First-principles data

Task: estimate the rev-vdW-DF2 result for AlCl₂ adsorbed on RuAl(110) exposing both Al and Ru atoms.
Answer: minimum adsorbate–surface Al–Ru distance 2.42 Å, nearest-neighbor distance from adsorbate Al to surface Al 2.86 Å, minimum adsorbate–surface Cl–Ru distance 2.56 Å and length of the longest Al-Cl bond within the adsorbed species 2.24 Å